[r2SCAN meta-GGA] lanthanum yttrium hafnium phosphide (La2YHfP4) (space group P2/m): width of the photon-energy range with hyperbolic dispersion = 0.00 eV, average interband ε₂ between 800 and 2500 nm = 2.2
[r2SCAN meta-GGA] Ag6Al5 intermetallic (space group Cm): width of the photon-energy range with hyperbolic dispersion = 0.00 eV, average interband ε₂ between 800 and 2500 nm = 72